Simulation summary

hydrogen-occupied oxygen vacancy (one H) in a-In-Ga-Zn-O, metal atomic ratio In:Ga:Zn = 1:3:6, 24 sampled sites that can trap electrons, Fermi level at the conduction band minimum by HISS (remark: a learned potential made the glass; not checked against measurements) -> percentage of sites with q = +1 as the lowest-energy charge state 75 %, percentage of sites with q = -1 as the lowest-energy charge state 25 %
an O vacancy holding one H in amorphous Ga-Zn oxide (Ga:Zn = 1:2), 21 sampled sites that can trap electrons, Fermi level at the conduction band minimum by r2SCAN (remark: a learned potential made the glass; not checked against measurements) -> percentage of sites with q = +1 as the lowest-energy charge state 100 %
an O vacancy holding one H in amorphous InGaZnO4 of low density (4.75 g/cm³), 24 sampled sites that can trap electrons, Fermi level at the conduction band minimum by HSE06 (remark: a learned potential made the glass; not checked against measurements) -> percentage of sites with q = +1 as the lowest-energy charge state 79 %, percentage of sites with q = -1 as the lowest-energy charge state 17 %, percentage of sites with q = 0 as the lowest-energy charge state 4 %
interstitial H in amorphous In-Ga oxide (In:Ga = 2:1), 30 sampled sites that can trap electrons, Fermi level at the conduction band minimum by HSE06 (relaxed in HSE06) (remark: a learned potential made the glass) -> percentage of sites with q = +1 as the lowest-energy charge state 100 %
an O vacancy holding one H in amorphous In-Ga-Zn oxide (In:Ga:Zn = 1:1:4), 18 sampled sites that can trap electrons, Fermi level at the conduction band minimum by HSE06 (remark: a learned potential made the glass; not checked against measurements) -> percentage of sites with q = +1 as the lowest-energy charge state 100 %
interstitial H in amorphous In-Ga-Zn oxide (In:Ga:Zn = 2:1:3), 26 sampled sites that can trap electrons, Fermi level at the conduction band minimum by HSE06 (relaxed in HSE06) (remark: a learned potential made the glass) -> percentage of sites with q = +1 as the lowest-energy charge state 100 %
an O vacancy holding one H in amorphous In-Ga-Zn oxide (In:Ga:Zn = 3:1:2), 17 sampled sites that can trap electrons, Fermi level at the conduction band minimum by DD-PBE0 (remark: a learned potential made the glass; not checked against measurements) -> percentage of sites with q = +1 as the lowest-energy charge state 100 %
interstitial H in amorphous In-Ga-Zn oxide (In:Ga:Zn = 2:1:2), 28 sampled sites that can trap electrons, Fermi level at the conduction band minimum by r2SCAN (remark: a learned potential made the glass) -> percentage of sites with q = +1 as the lowest-energy charge state 100 %